First-principles data

SmZn$_{2}$Ge$_{2}$ in I4/mmm, #139; PBEsol+SOC; density of states N(E) averaged over approximately E$_{F}$ ± 0.2 eV: 1.934 states/eV per atom; largest single-site spin moment (m$_{max}$): 5.434 Bohr magnetons; max. abs. orbital moment on a single atom: 1.689 Bohr magnetons
YAu$_{4}$Ga in Cmmm, #65; DFT (PBEsol); density of states N(E) averaged over approximately E$_{F}$ ± 0.2 eV: 0.470 states/eV per atom; Voigt–Reuss–Hill shear modulus: 32.81 GPa; E$_{VRH}$: 90.92 GPa; Hill-averaged Poisson ratio: 0.385; longitudinal sound velocity v$_{l}$ (polycrystalline): 3.580 km/s; S-wave velocity of the polycrystalline material: 1.546 km/s
ordered ScSi$_{1.5}$Ge$_{0.5}$ in Pm, #6; DFT (r2SCAN); density of states N(E) averaged over approximately E$_{F}$ ± 0.2 eV: 0.354 states/eV per atom
Mg2AgO6Cl in R3; DFT (r2SCAN); density of states N(E) averaged over approximately E$_{F}$ ± 0.2 eV: 0.934 states/eV per atom
Ni$_{3}$Au$_{2}$Zn$_{3}$ in P$\bar{4}$m2, #115, -1.5% uniaxial deformation along [001]; DFT (PBEsol); density of states N(E) averaged over approximately E$_{F}$ ± 0.2 eV: 0.385 states/eV per atom; energy relative to the unstrained structure: 0.794 meV atom⁻¹; axial stress under uniaxial loading (tensile positive): -1.427 GPa
D022 NbNi$_{3}$, (001) in-plane biaxial strain of -1.5%; TM; density of states N(E) averaged over approximately E$_{F}$ ± 0.2 eV: 0.418 states/eV per atom; average band velocity magnitude at E$_{F}$: 4.009 10⁵ m/s
SrHgIn$_{3}$ in I4mm, #107, with the lattice vectors of SrCuIn$_{3}$; r²SCAN+D3(BJ)+SOC; density of states N(E) averaged over approximately E$_{F}$ ± 0.2 eV: 0.212 states/eV per atom
Nb$_{5}$W$_{4}$Co in P4/mmm, #123, (100) in-plane biaxial strain of +3%; DFT (r2SCAN) (remark: not the ground state; doubtful); density of states N(E) averaged over approximately E$_{F}$ ± 0.2 eV: 0.728 states/eV per atom; energy relative to the unstrained structure: 34.81 meV atom⁻¹; direction-averaged in-plane stress σ$_{ip}$ (positive for tension): 10.67 GPa
SnV$_{2}$Te$_{3}$Se$_{3}$ in P3m1, #156; rev-vdW-DF2; density of states N(E) averaged over approximately E$_{F}$ ± 0.2 eV: 0.766 states/eV per atom; DOS spin polarization near E$_{F}$: 50.38 %; largest single-site spin moment (m$_{max}$): 1.217 Bohr magnetons
VHg in R-3m; AM05 (remark: not the ground state); density of states N(E) averaged over approximately E$_{F}$ ± 0.2 eV: 1.204 states/eV per atom; average band velocity magnitude at E$_{F}$: 2.742 10⁵ m/s; DOS spin polarization near E$_{F}$: 8.56 %; largest single-site spin moment (m$_{max}$): 0.431 Bohr magnetons; E − E(P21/m): 205.1 meV atom⁻¹
Pb$_{2}$Si$_{5}$C in P3m1, #156, with the lattice vectors of Sn$_{2}$Si$_{5}$C; v2-sregTM; density of states N(E) averaged over approximately E$_{F}$ ± 0.2 eV: 0.295 states/eV per atom
PtZn$_{2}$Ga in P6$_{3}$/mmc, #194; mTASK (remark: doubtful: the k-mesh, or the interpolation on it, may be too coarse); density of states N(E) averaged over approximately E$_{F}$ ± 0.2 eV: 0.197 states/eV per atom
Al$_{2}$B$_{2}$NAs$_{3}$ in Amm2, #38; DFT (r2SCAN); density of states N(E) averaged over approximately E$_{F}$ ± 0.2 eV: 0.122 states/eV per atom
U2RuC2 in I4/mmm; PBEsol+SOC; density of states N(E) averaged over approximately E$_{F}$ ± 0.2 eV: 1.915 states/eV per atom; largest single-site spin moment (m$_{max}$): 0.080 Bohr magnetons; max. abs. orbital moment on a single atom: 0.070 Bohr magnetons
WAu$_{4}$ in I4/m, #87; rev-vdW-DF2; density of states N(E) averaged over approximately E$_{F}$ ± 0.2 eV: 0.982 states/eV per atom
PbCdSe$_{2}$ in P4/mmm, #123; revTPSS; density of states N(E) averaged over approximately E$_{F}$ ± 0.2 eV: 0.512 states/eV per atom
Pt$_{3}$HgIn$_{2}$ in P4/mmm, #123; DFT-LDA; density of states N(E) averaged over approximately E$_{F}$ ± 0.2 eV: 0.465 states/eV per atom
Zr$_{3}$Pd$_{5}$ in P4/mmm, #123; DFT (PBEsol); density of states N(E) averaged over approximately E$_{F}$ ± 0.2 eV: 0.543 states/eV per atom
La$_{2}$Ir$_{3}$GaSi$_{4}$ in P$\bar{4}$m2, #115, at 1.5 GPa; LAK; density of states N(E) averaged over approximately E$_{F}$ ± 0.2 eV: 0.571 states/eV per atom
ZrAgZn in P-62m, +3.6% shear strain between [0001] and [1-100]; r²SCAN+SOC; density of states N(E) averaged over approximately E$_{F}$ ± 0.2 eV: 0.750 states/eV per atom; energy relative to the unstrained structure: 3.431 meV atom⁻¹; shearing stress: 1.680 GPa
Co2Al3 in I4/mmm, at 1.5 GPa; BLYP; density of states N(E) averaged over approximately E$_{F}$ ± 0.2 eV: 0.443 states/eV per atom; DOS spin polarization near E$_{F}$: 0.39 %; largest single-site spin moment (m$_{max}$): 0.525 Bohr magnetons
Y$_{2}$Ni$_{3}$MnGe$_{4}$ in P$\bar{4}$m2, #115; MS-PBEl; density of states N(E) averaged over approximately E$_{F}$ ± 0.2 eV: 0.489 states/eV per atom; DOS spin polarization near E$_{F}$: 6.06 %; largest single-site spin moment (m$_{max}$): 3.312 Bohr magnetons
GeSb$_{3}$ in R$\bar{3}$m, #166; DFT (PBEsol); density of states N(E) averaged over approximately E$_{F}$ ± 0.2 eV: 0.437 states/eV per atom
TiPt$_{3}$Al$_{5}$ in Imm2, #44, uniaxially strained by +3% along [100], zero transverse strain; LAK; density of states N(E) averaged over approximately E$_{F}$ ± 0.2 eV: 0.533 states/eV per atom